[HSE06 on r²SCAN geometries] amorphous InGaZnO_x (In/Ga/Zn molar ratio 4/1/1), O atom (bonded to 3 In and 1 Zn at 2.05 to 2.25 Å), quenched sample no. 6, free of defects (remark: such values missed their lab check; a learned potential made the glass): ¹⁷O quadrupole coupling constant (C_Q) = 3.19 MHz
[HSE06 on r²SCAN geometries] amorphous InGaO_x (In/Ga = 2/1), O atom (bonded to 2 In and 1 Ga; to 3 In and 1 Ga without the defect; 2.74 Å from the defect) at interstitial H (charge -1; as H on metal; nearest metals In at 1.8 Å, In at 1.9 Å, In at 2.9 Å, In at 3.0 Å and Ga at 3.7 Å) (remark: such values missed their lab check; a learned potential made the glass; usually not the lowest form at this charge): ¹⁷O quadrupole coupling constant (C_Q) = 5.83 MHz
[r²SCAN on HSE06 geometries] m-hafnium oxide, substitutional lanthanum on the hafnium site adjacent to substitutional niobium on the hafnium site, charge -1, spin 1/2, about C1 symmetry, nucleus: O with 1 Nb at 2.04 Å and 2 Hf at 2.07 to 2.12 Å, 2.04 Å from the atom with the most spin: atomic spin population (Voronoi partitioning) = 0.033 electrons
[rev-vdW-DF2] interstitial Cl beneath the Si-terminated C49-TiSi2(021) surface, axes a < c < b, 1.2 Cl atoms/nm², most stable site 2.37 to 4.73 Å deep (remark: this method missed its lab check on pure metals; the real surface would probably be partly covered by its own adatoms; metastable, as a structure with a displaced host atom lies over 1 eV lower): Cl absorption energy relative to gas-phase HCl − ½ H2 (negative = exothermic) = 6.08 eV, E − E(Cl on surface) = 7.51 eV